DFT results

compound	symmetry	case	functional	result
CsIBr2 (cesium dibromoiodate(I))	R-3m	(10-10) surface, 14.8 Å thick	HSE12	calculated lowest direct bandgap 3.328 eV
Co4Ti3Zn	R-3m	point defect Nb_Ti (14-fold site), sublattice concentration 1/12	r2SCAN	DOS within ~0.4 eV of EF 0.410 states/eV per atom; near-EF spin polarization 63.42 %; net spin magnetic moment per cell 9.044 μB; largest on-site spin moment 1.205 μB
Cd9Ce2Y	Immm	-	PBEsol	heat of formation -0.24 eV/atom
TaV3B4	Cm	-	TASK	DOS within ~0.4 eV of EF 0.285 states/eV per atom